PbGeTeSe (Cm, monoclinic) by HSE06 with spin-orbit coupling → overall share of the valence edge's spins on one axis in HSE06 73 %, valley splitting of the valence edge in HSE06 0.000 meV, share of Rashba's pattern in the valence edge's spins in HSE06 58 %